DFT results

Compound & Symmetry & System & Method & Remark & Result \\
\hline
monoclinic gallium niobate(010) surface & P2/c & thickness t = 5.6 Å & hybrid DFT (HSE06) & doubtful: the cells may differ in a second way, such as a distortion that only some of them made, so their differences needn't come from the stated change & VBM depth below vacuum 8.54 eV \\
rhombohedral Zr3Pt4 & R-3 & aluminum on the platinum site (AlPt) (site 1 of 3), 1 in every 16 substituted & DFT (r2SCAN) & - & DOS within ~0.4 eV of EF 0.579 states/eV per atom \\
monoclinic ferrous pyrophosphate(010) surface & P21/c & thickness t = 4.9 Å & hybrid DFT (HSE06) & - & electron affinity 3.02 eV \\
tetragonal ytterbium rhodium silicide & I4/mmm & - & HSE03 & - & DOS within ~0.4 eV of EF 0.340 states/eV per atom \\